hexagonal NbCsTe2 in No. 187 by a learned potential, on a structure that the potential relaxed and DFT didn't → mean atomic volume of the structure optimised with a machine-learned potential and not with DFT 29.85 A^3/atom, MLIP formation energy (MLIP-relaxed structure, no DFT relaxation) -0.757 eV per atom, energy relative to competing phases from a machine-learning potential, on a geometry optimized with the potential but not with DFT 90 meV/atom
tetragonal Ni4Co in No. 87 by r²SCAN → maximum atomic magnetic moment μ_max 2.02 Bohr magnetons, saturation magnetization 1.06 T, spin polarization ratio at the Fermi energy (absolute value) 76 %, ferromagnetic stabilization energy relative to the lowest competing magnetic order 82 meV per magnetic atom; vs experiment: Ni0.8Co0.2 (alloy, fcc, Fm-3m): saturation magnetisation 0.91 T
orthorhombic AgPdMg2GeSb in No. 24 by r2SCAN+rVV10, from the optical spectrum → intraband plasma frequency 4.87 eV
monoclinic TaTi2Sc7N10 in No. 12 by r²SCAN → mass density 5.63 g/cc, E_compound − E_competing phases 18 meV/atom, cohesive energy E_c 6.72 eV per atom, DOS(E_F) 0.23 per eV per atom